DFT results

| Crystal | Case | Theory | Remark | Result |
|---|---|---|---|---|
| reaction Ni(acac)2* → Ni(CH3C(O)CC(CH3)O)(acac)* + H* on Al/Ni-terminated NiAl(110) precovered with 7.3 CH3 per nm² | 1.64 nm² cell, acac: acetylacetonate | harmonic transition-state theory on optB88-vdW//rev-vdW-DF2 | the same calculation in rev-vdW-DF2 missed its lab check on clean surfaces' barriers; may be too fast, as any rise to the separated fragments isn't counted | log10(k_f/s⁻¹) at 200 °C -11.5; log10(k_f/s⁻¹) at 300 °C -7.6; log10(k_f/s⁻¹) at 400 °C -4.8; decadic logarithm of the reactive sticking coefficient at 300 °C in the absence of blocking by the layer -16.7 |
| gas-phase reaction GeMe3(NHiPr) → GeMe3(NH2) + propene | - | transition-state theory on ωB97M(2)//PBE0-D3(BJ) | not checked against measurements | log10 of the high-pressure-limit rate constant in s⁻¹ at 200 °C -17.0; log10 of the high-pressure-limit rate constant in s⁻¹ at 300 °C -11.7; log10 of the high-pressure-limit rate constant in s⁻¹ at 400 °C -8.0 |
| Si_W defect 1.5 Å below the W(100) surface | - | rev-vdW-DF2 | this method missed its lab check on pure metals | formation energy of substitutional Si on the W site (referenced to the elemental solids) 0.45 eV; energy change on moving the impurity to this site from an equivalent site 4.6 Å below the surface -0.43 eV |
| gas-phase bond cleavage in Zr(GeH₃)Cl₃⁻ yielding Zr(GeH₃)Cl₂ + Cl⁻ | - | ωB97M-V//ωB97X-D3(BJ) | not checked against measurements | ΔE of dissociation at 0 K 3.41 eV |